Simulation summary

N2OTi6 (Pnnm) | r²SCAN+rVV10 | heat of formation -1.67 eV/atom
molybdenum iridium boride (Mo2IrB2) (Pnnm) | DFT-r2SCAN | K0 326 GPa
RbPd4As2 (Cmmm), (010) surface | RPBE | E_ads(H) from RPBE 0.25 eV | E_ads(O) from RPBE 0.13 eV | hydrogen adsorption energy minus oxygen adsorption energy calculated with the RPBE functional 0.12 eV
lead tantalum telluride (Pb15TaTe24) (P1) | r²SCAN+rVV10 | ρ_calc 7.80 g/cm³ | formation energy with respect to competing phases 128 meV per atom | atomisation energy per atom 3.15 eV/atom